r2SCAN+U run on FeNbO3F [P2_1/m, #11] finished: computed band gap = 2.22 eV
DFT (r2SCAN) run on La5NiGa2 [Pbam, #55] finished: states at the Fermi level = 0.94 per eV per atom
DFT (r2SCAN) run on Ti2MoP2 [P4/mbm, #127] finished: states at the Fermi level per eV per atom of its element (Ti 3d) = 0.77, states at the Fermi level per eV per atom of its element (Mo 4d) = 0.67, states at the Fermi level per eV per atom of its element (P 3p) = 0.096
DFT (r2SCAN) run on ScPtAg2 [I4/mmm] finished: plasma frequency = 4.67 eV, rms Fermi velocity = 5.95 ×10⁵ m/s, resistivity times mean free path = 15.5 ×10⁻¹⁶ Ω m², lowest plasma frequency = 4.09 eV, highest plasma frequency = 4.94 eV, resistivity times mean free path along best axis = 14.0 ×10⁻¹⁶ Ω m²